## Ca3Pd [Pnma]
r2SCAN results
remark: without LO-TO splitting
highest optical phonon frequency at Γ: 209 1/cm

## LuO3Rh perovskite
r2SCAN results
remark: without LO-TO splitting
highest optical phonon frequency at Γ: 617 1/cm

## CuO8S2Zn [C2/m]
r2SCAN results
remark: has imaginary modes; without LO-TO splitting
highest optical phonon frequency at Γ: 1211 1/cm

## niobium oxydibromide [C2]
r2SCAN+rVV10 results
remark: without LO-TO splitting
highest optical phonon frequency at Γ: 508 1/cm

## Ag5Cu2F12 [C2/m]
r2SCAN results
remark: has imaginary modes; without LO-TO splitting
highest optical phonon frequency at Γ: 493 1/cm

## AlAu [Pnma]
r2SCAN results
remark: without LO-TO splitting
highest optical phonon frequency at Γ: 329 1/cm

## double perovskite lanthanum nickel manganese oxide [P21/c]
r2SCAN+U results
remark: without LO-TO splitting
highest optical phonon frequency at Γ: 658 1/cm

## BiCuYb [P63mc]
r2SCAN results
remark: without LO-TO splitting
highest optical phonon frequency at Γ: 148 1/cm

## Ba2CaCuFe2F14 [C2/c]
r2SCAN+U results
remark: without LO-TO splitting
highest optical phonon frequency at Γ: 564 1/cm

## Mg2SSe2Zn [Cmc21]
r2SCAN results
remark: without LO-TO splitting
highest optical phonon frequency at Γ: 336 1/cm

## Ag3InTe4Ti [P-43m]
r2SCAN+rVV10 results
remark: has imaginary modes; without LO-TO splitting
highest optical phonon frequency at Γ: 263 1/cm

## Tl3SbS4 [P-1]
r2SCAN+rVV10 results
remark: without LO-TO splitting
highest optical phonon frequency at Γ: 369 1/cm